DFT results

## cubic cesium zirconium iodide
PBEsol results
lowest optical-branch frequency at the BZ center (negative for an imaginary mode): 13.59 cm^-1
mean clamped-ion dielectric constant: 4.773
direction-averaged n(0): 2.185
optical anisotropy Δn (ne − no): 0.000

## ordered BaZr0.5Ti0.5O3 (Amm2, orthorhombic), [010]–[100] shear strain: +3.38%
LDA results
⟨dNN⟩: 2.107 Å
shortest O nearest-neighbour distance: 1.849 Å
maximum first-shell O–neighbour separation r_max: 2.102 Å

## CdZnP2S6 (C2), -2% biaxial strain in the (001) plane
PBE+D3(BJ) results
maximum first-shell Zn–neighbour separation r_max: 2.534 Å
strain along the (001) plane normal: 0.745 %

## Ba3O9Sn2Ta (P4/mmm, tetragonal)
MACE-MPA-0 (machine-learned potential) results
bulk modulus K: 110 GPa

## titanium dioxide-B, +0.75% [010] uniaxial strain
vdW-DF-cx results
remark: doubtful
orientationally averaged effective hole mass (harmonic average): 3.823 m0
experiment: unstrained TiO2 (anatase, I41/amd): hole mass = 0.8 m_e

## LiNiP (P4/nmm, tetragonal)
PBE results
electronic DOS in a window of about ±0.2 eV centered on the Fermi energy: 0.697 states/eV per atom

## GeS3Se3Sn2, nanosheet
PBEsol results
orientationally averaged effective hole mass (harmonic average): 0.331 m0

## Ge4Sn3Te7 (C2/m, monoclinic), (010) biaxial strain, ε = -3%
r2SCAN results
remark: doubtful
total energy per atom referenced to zero strain: 19.27 meV atom⁻¹